First-principles data

Formula	System	Method	Remark	log10 of the uptake rate on oxidised Co over that on SiOCH at 250 °C	log10 of the uptake rate on oxidised Co over that on SiOCH at 350 °C
wurtzite CoO(0001) with 5.7 bridging OH per nm² (a model of cobalt's native oxide) versus methylated amorphous SiO2 (a model of SiOCH), with 2.8 Si-CH3 and 1.4 OH per nm²	initial uptake of bis(ethylcyclopentadienyl)ruthenium with no inhibitor, precursor at 10 Pa	transition-state theory on optB88-vdW//r2SCAN+rVV10 (no better than guessing on published processes)	r2SCAN+rVV10 missed its lab check on sticking probabilities; first steps on ideal surfaces, not a film's selectivity; one patch of a glass that a learned potential made; the slab may have a lower form; this approach missed its lab check on selectivity; this method nearly closes the oxide's gap; uptake on SiOCH may be too high; uptake on oxidised Co may be too high	10.9	8.9